{"formula": "CoNi3Al4", "sg": "Im-3m", "case": "Sn substituting for Al, 1 in 16", "xc": "PET-OMat-S (machine-learned potential)", "substitution energy [eV]": 1.67}
{"formula": "Ga₂NP", "sg": "P3m1", "case": "S incorporated on the N sublattice, sublattice concentration 1/9", "xc": "PET-OMat-S (machine-learned potential)", "substitution energy [eV]": -1.18}
{"formula": "Ga₂Al₂SiO₈", "sg": "Cm", "case": "Zn incorporated on the Al sublattice (6-fold site), sublattice concentration 1/4", "xc": "PBEsol+D3(BJ)", "remark": "doubtful: it includes the strain energy of another functional's geometry", "substitution energy [eV]": 6.08}
{"formula": "InGaNSb", "sg": "R3m", "case": "Si incorporated on the Ga sublattice, sublattice concentration 1/7", "xc": "r2SCAN", "substitution energy [eV]": 0.02}
{"formula": "Sn₂S₃Se", "sg": "Imm2", "case": "Br incorporated on the Se sublattice, sublattice concentration 1/4", "xc": "TPSS", "remark": "doubtful: it includes the strain energy of another functional's geometry", "substitution energy [eV]": -0.15}
{"formula": "MgP₂SnS₆", "case": "Hg incorporated on the P sublattice in a sheet, sublattice concentration 1/6", "xc": "rSCAN", "remark": "doubtful: it includes the strain energy of another functional's geometry", "substitution energy [eV]": 2.57}
{"formula": "cubic Laves phase ZrZn₂", "case": "Y incorporated on the Zr sublattice, sublattice concentration 1/8", "xc": "r2SCAN", "substitution energy [eV]": 0.08}
{"formula": "titanium dioxide", "sg": "Pnma", "case": "Nb incorporated on the Ti sublattice, sublattice concentration 1/8", "xc": "r2SCAN", "remark": "doubtful: it includes the strain energy of another functional's geometry", "substitution energy [eV]": 1.84}
{"formula": "TaWS₂Se₂", "sg": "P6̄m2", "case": "P incorporated on the S sublattice, sublattice concentration 1/8", "xc": "PBE+D3(BJ)", "substitution energy [eV]": 1.59}
{"formula": "Al₃N₂P", "sg": "P3m1", "case": "Fe incorporated on the Al sublattice (site 3 of 6), sublattice concentration 1/18", "xc": "PET-OMat-S (machine-learned potential)", "substitution energy [eV]": 2.57}
{"formula": "WMoSTe₃", "sg": "P3m1", "case": "Se incorporated on the Te sublattice (site 1 of 3), sublattice concentration 1/12", "xc": "PBE", "remark": "doubtful: it includes the strain energy of another functional's geometry", "substitution energy [eV]": -0.75}
{"formula": "Ga₅AlP₃As₃", "sg": "P1", "case": "Sn incorporated on the As sublattice (next to 4 Ga), sublattice concentration 1/9", "xc": "PET-OMat-S+D3(BJ) (machine-learned potential)", "substitution energy [eV]": 1.71}